1. Li2MnF5 [P-1, No. 2]: r²SCAN+rVV10 density 3.41 g/cc, formation energy with respect to competing phases 33 meV per atom, cohesive energy 4.42 eV per atom
2. LiOs2 [P-3m1, No. 164]: r2SCAN meta-GGA density 14.98 g/cc, cohesive energy 5.64 eV per atom, density of states at the Fermi energy 0.81 per eV per atom
3. NiTa2Se7 [C2/m]: r2SCAN meta-GGA density 7.10 g/cc, formation energy with respect to competing phases 6 meV per atom, cohesive energy 4.52 eV per atom, density of states at the Fermi energy 0.13 per eV per atom
4. SrLaFeO4 [I4mm, No. 107]: r2SCAN meta-GGA density 6.08 g/cc, cohesive energy 5.97 eV per atom